Calculated properties

Formula & Symmetry & Functional & Bandgap (r2SCAN, SOC included) [eV] \\
\hline
Ba$_3$Te$_4$O$_{11}$ & P$\bar{1}$, triclinic & r²SCAN + spin-orbit coupling & 3.66 \\
Na$_3$AlTe$_3$ & P2$_1$/c, monoclinic & r²SCAN + spin-orbit coupling & 2.46 \\
Sr$_2$PtO$_4$ & I4$_1$/acd, tetragonal & r²SCAN + spin-orbit coupling & 0.82 \\
Na$_3$AcSb$_2$Se$_6$ & C2/m, monoclinic & r²SCAN + spin-orbit coupling & 1.79 \\
Tl3NpO6 & Fm-3m & r²SCAN + spin-orbit coupling & 0.22 \\
C$_{12}$H$_6$Br$_4$O$_4$S & C2/c, monoclinic & r²SCAN + spin-orbit coupling & 3.31 \\
Li4CrO5 & C2/c & r²SCAN + spin-orbit coupling & 1.46 \\
C$_{18}$H$_{24}$N$_6$O$_6$S$_2$ & P$\bar{1}$, triclinic & r²SCAN + spin-orbit coupling & 3.16 \\
Ac2Te2S & Cmc21 & r²SCAN + spin-orbit coupling & 1.65 \\
C9H11O3N & P1 & r²SCAN + spin-orbit coupling & 3.81 \\
Tl$_2$BaSn$_2$S$_4$ & C2/m, monoclinic & r²SCAN + spin-orbit coupling & 0.53 \\
rubidium potassium thallium iodide (RbK2TlI4) & P2/m, No. 10 & r²SCAN + spin-orbit coupling & 3.49 \\
RbTlMoS$_4$ & Cmcm, orthorhombic & r²SCAN + spin-orbit coupling & 0.88 \\
pachnolite (NaCaAlF$_6$·H$_2$O) & - & r²SCAN + spin-orbit coupling & 7.76 \\
Ca$_5$GeBi$_2$ & Pnma, orthorhombic & r²SCAN + spin-orbit coupling & 0.35 \\
LiPb$_2$YSe$_4$ & P2/m, monoclinic & r²SCAN + spin-orbit coupling & 0.94 \\